Simulation summary

With DFT (PBEsol), we obtain for MnCo3PbGe3 [R3] a total magnetic moment per atom of 0.29 Bohr magnetons per atom.

Calculations on CdMnTe2 [P-3m1] with DFT (PBEsol) (remark: not the ground state) yield a total magnetic moment per atom of 1.18 Bohr magnetons per atom.

With AM05, we obtain for perovskite RbMnF3 [Pm-3m] (under biaxial strain of -1% in the (001) plane) a total magnetic moment per atom of 0.00 Bohr magnetons per atom.

Calculations on LaAs2FeO6 [R3] (in the unit cell of LaSb2FeO6) with DFT (PBE) yield a total magnetic moment per atom of 0.50 Bohr magnetons per atom.

Calculations on LaNi2 [Fd-3m] (in the unit cell of ZrNi2) with r2SCAN+rVV10 yield a total magnetic moment per atom of 0.00 Bohr magnetons per atom.

With WC, we obtain for PbO-type FeTe a total magnetic moment per atom of 0.98 Bohr magnetons per atom.

With r2SCAN meta-GGA, we obtain for Hf2TiVO8 [Cm] a total magnetic moment per atom of 0.08 Bohr magnetons per atom.

Calculations on Gd2AlGe6 [C2/m] with PBE+U yield a total magnetic moment per atom of 0.00 Bohr magnetons per atom.

Calculations on Ru2CoNiPt4 [R-3m] with DFT (PBEsol) yield a total magnetic moment per atom of 0.48 Bohr magnetons per atom.

With DFT (PBE), we obtain for HfZr2VN4 [P4mm] ((001) plane strained biaxially by +2%, remaining dimensions unchanged) a total magnetic moment per atom of 0.23 Bohr magnetons per atom.

With DFT (PBE), we obtain for MnNiP [P-62m] a total magnetic moment per atom of 0.78 Bohr magnetons per atom.

With DFT-LDA, we obtain for Cs2NaCrF6 [Fm-3m] a total magnetic moment per atom of 0.30 Bohr magnetons per atom.

With TPSS, we obtain for TiZn2 [P63/mmc] (-0.5% uniaxial strain along [11-20]) a total magnetic moment per atom of 0.42 Bohr magnetons per atom.

With TPSS, we obtain for TiVCN [P3m1] a total magnetic moment per atom of 0.19 Bohr magnetons per atom.

Calculations on a sheet of NiIBr (in-plane εxx = εyy = +1%) with DFT (PBEsol) yield a total magnetic moment per atom of 0.67 Bohr magnetons per atom.

Calculations on VPtTe4 [P2/m] with DFT-LDA yield a total magnetic moment per atom of 0.25 Bohr magnetons per atom.

With PBE+U, we obtain for Li2Gd2SiGe [Pmmn] a total magnetic moment per atom of 0.00 Bohr magnetons per atom.

Calculations on Cu2FeSnS4 [Fmm2] with DFT (PBEsol) yield a total magnetic moment per atom of 0.00 Bohr magnetons per atom.

Calculations on Cs2OsCl3Br3 [Fmm2] with DFT (PBEsol) yield a total magnetic moment per atom of 0.22 Bohr magnetons per atom.

With DFT-LDA, we obtain for IrCo3 [P-6m2] (under biaxial strain of +2% in the (0001) plane) a total magnetic moment per atom of 1.14 Bohr magnetons per atom.

Calculations on CrWN2 [R-3m] (in the unit cell of CrNbN2) with DFT (PBEsol) yield a total magnetic moment per atom of 0.55 Bohr magnetons per atom.

Calculations on cubic RbNiF3 [Pm-3m] with r2SCAN meta-GGA yield a total magnetic moment per atom of 0.00 Bohr magnetons per atom. Experiment gives RbNiF3 (6H hexagonal perovskite, P63/mmc) a saturation moment per atom of 0.152 μB (4.2 K).

With PBE+D3(BJ), we obtain for Mo3ReS4Se4 [P3m1] (at 2 GPa) a total magnetic moment per atom of 0.00 Bohr magnetons per atom.

Calculations on KTiOSe [Pmm2] with DFT (PBEsol) yield a total magnetic moment per atom of 0.25 Bohr magnetons per atom.

Calculations on L12 Fe3Al [Pm-3m] with WC yield a total magnetic moment per atom of 1.71 Bohr magnetons per atom. In experiments on Fe3Al (Fm-3m), the saturation moment per atom is 1.3 μB.

Calculations on CoCu [P-6m2] (-1% uniaxial strain along [11-20]) with WC yield a total magnetic moment per atom of 0.77 Bohr magnetons per atom.

Calculations on BaCoCu9Si4 [C2/m] with DFT (PBE) yield a total magnetic moment per atom of 0.00 Bohr magnetons per atom.

Calculations on TiVO4 [Cmmm] with optB88-vdW yield a total magnetic moment per atom of 0.17 Bohr magnetons per atom.

Calculations on Fe4Co3Pt [Cmmm] with WC yield a total magnetic moment per atom of 2.13 Bohr magnetons per atom.

With HSE06 hybrid DFT, we obtain for Mn2PI [Cm] (-1% uniaxial strain along [100]) a total magnetic moment per atom of 0.00 Bohr magnetons per atom.

With DFT (PBEsol), we obtain for Ba2FeSnO6 [P4/mmm] (-0.75% uniaxial strain along [001]) a total magnetic moment per atom of 0.36 Bohr magnetons per atom.

With revTPSS, we obtain for Ti2Fe3Ga [P63/mmc] (in the unit cell of Zr2Fe3Ga) (remark: doubtful) a total magnetic moment per atom of 0.60 Bohr magnetons per atom.